crystal & system & theory & lattice constant c [Å] & crystal density [g/cm³] & avg. NN distance r$_{NN}$ [Å] & smallest first-neighbour distance of zinc [Å] & maximum first-shell bond length around zinc [Å] & avg. transverse strain ε$_T$ [%] & measured \\
\hline
BCT-zinc oxide & -2.25% uniaxial strain along [100] & PBEsol & 3.268 & 5.481 & 1.940 & 1.940 & 2.014 & 0.814 & unstrained ZnO (hexagonal, P63mc): density 5.66 g/cm³ \\